{"compound": "CMoN2Nb3", "space_group": "Immm", "method": "MACE-MPA-0 (machine-learned potential)", "lowest optical-branch frequency at the BZ center (negative for an imaginary mode) [1/cm]": 38.66}
{"compound": "CdCu2Mg2", "space_group": "I4/mmm", "method": "r2SCAN meta-GGA", "enthalpy of formation [eV/atom]": 0.2}